Computed values

[r2SCAN+U] NpSc6O12 (R-3, No. 148): Np atomic magnetic moment μ(Np) = 1.04 μB
[r2SCAN] NiCaSr2Ba (P4/mmm, No. 123): Ba atomic magnetic moment μ(Ba) = 0.15 μB, Ca atomic magnetic moment μ(Ca) = -0.03 μB, Ni atomic magnetic moment μ(Ni) = 0.36 μB
[r2SCAN] PtRh3Ni2 (C2/m, No. 12): Pt atomic magnetic moment μ(Pt) = 0.36 μB
[r2SCAN] EuAlF6 (Fm-3m): Eu atomic magnetic moment μ(Eu) = 5.87 μB
[r2SCAN] PdHgLiF6 (P42nm, No. 102): Pd atomic magnetic moment μ(Pd) = 0.62 μB
[r2SCAN] Pd4EuK (F-43m, No. 216): Eu atomic magnetic moment μ(Eu) = 6.78 μB, Pd atomic magnetic moment μ(Pd) = -0.06 μB
[r2SCAN] Al4Rh3Co (P4/mmm, No. 123): Co atomic magnetic moment μ(Co) = 0.72 μB
[r2SCAN] Cu4Ni15Fe (P4/mmm, No. 123): Fe atomic magnetic moment μ(Fe) = 3.13 μB
[r2SCAN] ZnPuO4 (Pnc2): Pu atomic magnetic moment μ(Pu) = 1.88 μB
[r2SCAN] ZnIr2Ni5 (Fmm2, No. 42): Ir atomic magnetic moment μ(Ir) = 0.49 μB
[r2SCAN] RuFe4Nb (F-43m, No. 216): Nb atomic magnetic moment μ(Nb) = -0.56 μB, Fe atomic magnetic moment μ(Fe) = 2.73 μB, Ru atomic magnetic moment μ(Ru) = 1.41 μB
[r2SCAN+rVV10] CeCsTe4 (P4/nbm, No. 125): Ce atomic magnetic moment μ(Ce) = 0.98 μB